Task: estimate the r2SCAN+rVV10 result for K4LiPa3Se8 in R-3m.
Answer: protactinium 6d density of states at the Fermi energy per eV per protactinium atom 0.55, protactinium 5f density of states at the Fermi energy per eV per protactinium atom 1.43 and selenium 4p density of states at the Fermi energy per eV per selenium atom 0.045

Task: estimate the DFT-r2SCAN result for NiCu2Au4 in I4/mmm.
Answer: nickel 3d density of states at the Fermi energy per eV per nickel atom 0.94, copper 3d density of states at the Fermi energy per eV per copper atom 0.13 and gold 5d density of states at the Fermi energy per eV per gold atom 0.092

Task: estimate the DFT-r2SCAN result for Mg6InSn12 in R-3, #148.
Answer: indium 5s density of states at the Fermi energy per eV per indium atom 0.13, indium 5p density of states at the Fermi energy per eV per indium atom 0.29, tin 5s density of states at the Fermi energy per eV per tin atom 0.087 and tin 5p density of states at the Fermi energy per eV per tin atom 0.49

Q: What does DFT-r2SCAN give for Ti5B2Bi in I4/mcm, #140?
A: The titanium 3d density of states at the Fermi energy per eV per titanium atom is 1.27, the boron 2p density of states at the Fermi energy per eV per boron atom is 0.096, the bismuth 6s density of states at the Fermi energy per eV per bismuth atom is 0.010 and the bismuth 6p density of states at the Fermi energy per eV per bismuth atom is 0.076.

Task: estimate the DFT-r2SCAN result for TaFe4Co in F-43m.
Answer: tantalum 5d density of states at the Fermi energy per eV per tantalum atom 0.81, iron 3d density of states at the Fermi energy per eV per iron atom 0.84 and cobalt 3d density of states at the Fermi energy per eV per cobalt atom 2.08

Task: estimate the DFT-r2SCAN result for YNi6Pt6 in Immm, #71.
Answer: yttrium 4d density of states at the Fermi energy per eV per yttrium atom 0.24, nickel 3d density of states at the Fermi energy per eV per nickel atom 0.95 and platinum 5d density of states at the Fermi energy per eV per platinum atom 0.43

Q: What does DFT-r2SCAN give for ScCoIr2Ga4 in R-3m, #166?
A: The scandium 3d density of states at the Fermi energy per eV per scandium atom is 0.94, the cobalt 3d density of states at the Fermi energy per eV per cobalt atom is 0.47, the iridium 5d density of states at the Fermi energy per eV per iridium atom is 0.54, the gallium 4s density of states at the Fermi energy per eV per gallium atom is 0.045 and the gallium 4p density of states at the Fermi energy per eV per gallium atom is 0.25.

Task: estimate the r2SCAN+rVV10 result for ZnTe5 in Cmmm, #65.
Answer: zinc 3d density of states at the Fermi energy per eV per zinc atom 0.021, tellurium 5s density of states at the Fermi energy per eV per tellurium atom 0.013 and tellurium 5p density of states at the Fermi energy per eV per tellurium atom 0.41